ZrO2:Nd (18.8 cat%) in the monoclinic P21/c phase with compensating V_O on 4.69% of sites, zero stress, one Zr26Nd6O61 special quasirandom structure (SQS)
functional: r2SCAN+rVV10
mean Nd charge state from Bader partitioning, positive for electron loss: 2.20 e
mean Zr charge state from Bader partitioning, positive for electron loss: 2.67 e
mean O charge state from Bader partitioning, positive for electron loss: -1.35 e

HfO2:Nd (6.25 cat%) in the monoclinic P21/c phase with compensating V_O on 1.56% of sites, zero stress, one Hf30Nd2O63 special quasirandom structure (SQS)
functional: r2SCAN+rVV10
mean Nd charge state from Bader partitioning, positive for electron loss: 2.19 e
mean Hf charge state from Bader partitioning, positive for electron loss: 2.72 e
mean O charge state from Bader partitioning, positive for electron loss: -1.36 e

Nd-doped polar orthorhombic ZrO2 (Pca2₁) with Nd on 6.25% of cation sites and charge-compensating vacancies on 1.56% of O sites, zero stress, one Zr30Nd2O63 special quasirandom structure (SQS)
functional: r2SCAN+rVV10
mean Nd charge state from Bader partitioning, positive for electron loss: 2.20 e
mean Zr charge state from Bader partitioning, positive for electron loss: 2.68 e
mean O charge state from Bader partitioning, positive for electron loss: -1.35 e